At the PBEsol level, monoclinic NiIrCoRuSi₈ (space group P2/m) (remark: doubtful: the cell and its end members may not have kept one structure) shows a mixing energy relative to RuCo₂NiSi₈ and RuIr₂NiSi₈ in the Cmmm structure of 7.738 meV/atom.